Simulation summary

orthorhombic HfZrO4 in Cmmm, orthorhombic, Er_Hf, in the growth that favours it most, with chemical potentials relative to the elements of -8.1 eV for Er and -9.21 eV for Hf
functional: r²SCAN with HSE06 band edges
remark: the host itself is unstable; the chemical potentials are unsure; the guest's 4f shell is frozen; not checked against measurements
formation energy at the VBM for charge state +1: 2.19 eV
formation energy at the VBM for charge state -1: 2.52 eV
defect formation energy with EF halfway between the VBM and CBM: -0.13 eV

anatase TiO2, Br_O, in the growth that favours it most, with chemical potentials relative to the elements of -1.27 eV for Br and -3.99 eV for O
functional: r²SCAN with HSE06 band edges
remark: not checked against measurements
formation energy at the VBM for charge state +5: -5.88 eV
formation energy at the VBM for charge state +4: -4.56 eV
formation energy at the VBM for charge state +3: -3.66 eV
formation energy at the VBM for charge state +2: -1.83 eV
formation energy at the VBM for charge state +1: -0.74 eV
defect formation energy with EF halfway between the VBM and CBM: 1.08 eV